First-principles data

Calculations on the initial uptake of (1,3-cyclohexadiene)(methylcyclopentadienyl)iridium with no inhibitor on pair of bare Cu(111) and, as its reference, amorphous SiO₂ with 4.1 OH/nm² (precursor at 10 Pa) with transition-state theory on rev-vdW-DF2//r2SCAN+rVV10 (no better than guessing on published processes) (remark: this method missed its lab check on sticking probabilities; first steps on ideal surfaces, not a film's selectivity; one patch of a glass that a learned potential made; the limits are for a further step that takes 1 s or no time; the slab has a lower form; this approach missed its lab check on selectivity) yield a lower limit of log10 of the uptake rate on Cu(111) over that on SiO2 (150 °C) of -3.1, a lower limit of log10 of the uptake rate on Cu(111) over that on SiO2 (250 °C) of -3.1, a lower limit of log10 of the uptake rate on Cu(111) over that on SiO2 (350 °C) of -2.4, a upper limit of log10 of the uptake rate on Cu(111) over that on SiO2 (150 °C) of -0.4, a upper limit of log10 of the uptake rate on Cu(111) over that on SiO2 (250 °C) of 1.6 and a upper limit of log10 of the uptake rate on Cu(111) over that on SiO2 (350 °C) of 3.2.